crystal & system & functional & remark & energy change on moving the solute from a substitutional site in bulk IrAl to the most stable segregation site [eV] \\
\hline
Σ3 (111)[1$\bar{1}$0] symmetric tilt CSL boundary in CsCl-type IrAl with Al substituted by Ti & 1 solute atom per 0.62 nm² & r2SCAN meta-GGA & not checked against measurements & -0.95 \\